Calculated properties

HSE06 on r²SCAN+rVV10 geometries predicts that zinc blende GaN with Sc on 41.7% of the cation sites (stress-free, one quasi-random Ga28Sc20N48 cell) (remark: not checked against measurements) has a total energy relative to the wurtzite structure of 50.9 meV per formula unit.